Simulation summary

At the r2SCAN+rVV10 level, the cubic ZrIr3(110)/cubic La2Zr2O7(110) interface (remark: this method failed a lab check: work of separation) shows an ideal work of separation of 1.50 J m-2.
At the r2SCAN+rVV10 level, Tl(0001) on O-ended PdCoO2(0001) (delafossite structure) shows an ideal work of separation of 2.48 J m-2, a work of adhesion (capped at twice the metal surface energy) of 0.94 J m-2, a wetting angle θ of 0 degrees and an interfacial distance of 2.13 Å.
At the r2SCAN level, AuCu3 on a GaP(001) substrate shows an interface energy of 0.96 J m-2.
According to r2SCAN with HSE06 band edges, VSi2 on Si(111) (remark: this method failed its lab check) has an electron barrier height of 0.55 eV and a hole barrier height of 0.57 eV. Experiment gives VSi2 on Si a Schottky barrier for electrons of 0.65 eV (n-type).
According to HSE06 + spin-orbit coupling, the InP/Al0.0625In0.9375As heterojunction, (001) orientation, at the in-plane lattice constant of InP has a conduction band offset of the second layer with respect to the first layer of -0.383 eV, a valence band offset of the first layer with respect to the second layer of -0.537 eV, a calculated band gap of the first layer of 1.384 eV and a calculated band gap of the second layer of 0.465 eV.
At the r2SCAN+rVV10 level, the tetragonal SrS2(100)/hexagonal AlN(10-10) interface shows an ideal work of separation of 0.89 J m-2, a shortest film–substrate distance of 2.35 Å and a dipole potential step across the interface of -0.41 eV.
At the HSE06 level, F (interstitial) at the boundary between the Si0.5Ge0.5 layer and the underlying Si(110) (sheet concentration of 1.19×10¹⁴ atoms/cm²) (remark: the alloy is an ordered stand-in) shows an interfacial segregation energy (Si bulk reference) of -0.06 eV, an E_seg (relative to bulk Si0.5Ge0.5) of 0.01 eV and an energy to move the dopant from the silicon interior to the Si0.5Ge0.5 interior of -0.07 eV.
At the HSE06 + spin-orbit coupling level, the MgSe0.1875S0.8125/ZnSe heterojunction, (001) orientation, at the in-plane lattice constant of GaAs shows a conduction band offset of the second layer with respect to the first layer of -0.482 eV, a valence band offset of the first layer with respect to the second layer of -1.305 eV, a calculated band gap of the first layer of 4.106 eV and a calculated band gap of the second layer of 2.318 eV.
According to r2SCAN+rVV10, the hexagonal Hf(0001)/rhombohedral Bi2Te3(0001) interface (remark: this method failed a lab check: work of separation) has an ideal work of separation of 2.15 J m-2.
At the r2SCAN+rVV10 level, the cubic Cs(110)/cubic ZnGa2O4(110) interface shows a shortest film–substrate distance of 2.62 Å and a dipole potential step across the interface of -2.26 eV.
According to r2SCAN with HSE06 band edges, Ga on ZnTe(001) (remark: this method failed a lab check: a barrier's change between two contacts on one III–V crystal; this method failed a lab check: a barrier's change between two nitrides or other such compounds on Si or Ge) has an electron barrier height of 1.00 eV and a hole barrier height of 0.96 eV.
At the r2SCAN+rVV10 with HSE06 band edges level, the monolayer MoTe2/Ag(110) interface (remark: this method failed a lab check: a barrier's change between two contacts, against spectra) shows an electron barrier height of 0.404 eV and a hole barrier height of 0.972 eV.